First-principles data

When the reaction [C2H3O2]* + HfCl4 → Cl* + [C2H3O2]HfCl3 at a full inhibitor layer of acetic acid (bound by AcOH + OH* → C2H3O2* + H2O; 3.4 per nm²), less one molecule per cell, on a-SiO2 (4.1 OH/nm²) (cell footprint 1.45 nm², gas pressure set to 10 Pa) is calculated with transition-state theory on rev-vdW-DF2//r2SCAN+rVV10 (remark: not checked against measurements; one patch of a glass that a learned potential made; the slab has a lower form; with estimated vibrations), the base-10 logarithm of the unimolecular rate constant from the adsorbed state in s⁻¹ at 250 °C is -0.6.
We ran transition-state theory on ωB97M-V//r2SCAN+rVV10 on the reaction C3H7Cl2OSi* + H2 → C3H8Cl2OSi + H* at a full inhibitor layer of trichloro(propyl)silane (bound by Si(nPr)Cl3 + H* → SiC3H7Cl2* + HCl; 2.7 per nm²) on amorphous Al2O3 with 7.2 OH per nm² (1.11 nm² cell, gas at 10 Pa) (remark: r2SCAN+rVV10 missed its lab check on layers' densities and losses; one patch of a glass that a learned potential made; the slab has a lower form; with estimated vibrations) and found that its base-10 logarithm of the unimolecular rate constant from the adsorbed state in s⁻¹ at 250 °C is -12.0.
We ran transition-state theory on HSE06-D3(BJ)//r2SCAN+rVV10 on the reaction [C11H19O2]* + MoO2Cl2 → Cl* + [C11H19O2]MoO2Cl at a full inhibitor layer of 2,2,6,6-tetramethyl-3,5-heptanedione (enol) (bound by Hthd + NH2* → C11H19O2* + NH3; 1.7 per nm²) on a-Si3N4 with 4.3 NH2/nm² and 4.3 NH/nm² (cell footprint 1.16 nm², gas pressure set to 10 Pa) (remark: not checked against measurements; from a constrained structure, not a true saddle; its edge-sharing tetrahedra may be unusually reactive; one patch of a glass that a learned potential made; the slab has a lower form; with estimated vibrations) and found that its base-10 logarithm of the unimolecular rate constant from the adsorbed state in s⁻¹ at 400 °C is -13.4.
When the reaction RuO4 → RuO3* + O* at a full inhibitor layer of methanesulfonic acid (bound by MeSO3H → CH3SO3* + ½ H2; 5.7 per nm²) on clean ruthenium (0001) surface (cell footprint 1.57 nm², gas pressure set to 10 Pa) is calculated with transition-state theory on optB88-vdW//r2SCAN+rVV10 (remark: not checked against measurements; each molecule is taken to wait as the bound ion; from a constrained structure, not a true saddle; includes a rearrangement of the surface; the adsorbed precursor is ionized, so this holds only at about one per cell; the inhibitors move aside, over an unknown barrier; the top may be a constrained point on the way into the layer; with estimated vibrations), the base-10 logarithm of the unimolecular rate constant from the adsorbed state in s⁻¹ at 250 °C is -13.2.
When the reaction [CHO2]* + Hf(NMe2)4 → NMe2* + [CHO2]Hf(NMe2)3* (Hf(NMe2)4 = tetrakis(dimethylamido)hafnium) at a full inhibitor layer of HCOOH (bound by HCOOH → CHO2* + ½ H2; 7.4 per nm²), less one molecule per cell, on bare W(110) (1.48 nm² cell, gas at 10 Pa) is calculated with transition-state theory on rev-vdW-DF2//r2SCAN+rVV10 (remark: not checked against measurements; an unconfirmed saddle; with estimated vibrations), the base-10 logarithm of the unimolecular rate constant from the adsorbed state in s⁻¹ at 250 °C is -9.8.
When the reaction O-H* + HfCp(NMe2)3 → O-Hf(C5H5)(NMe2)2* + HNMe2 (HfCp(NMe2)3 = (cyclopentadienyl)tris(dimethylamido)hafnium) at a full inhibitor layer of pyrrole (bound by pyrrole + OH* → C4H4N* + H2O; 3.3 per nm²), less one molecule per cell, on amorphous HfO2 with 6.7 OH per nm² (1.19 nm² cell, gas at 10 Pa) is calculated with transition-state theory on optB88-vdW//r2SCAN+rVV10 (remark: not checked against measurements; an unconfirmed saddle; one patch of a glass that a learned potential made; with estimated vibrations), the base-10 logarithm of the unimolecular rate constant from the adsorbed state in s⁻¹ at 250 °C is -4.3.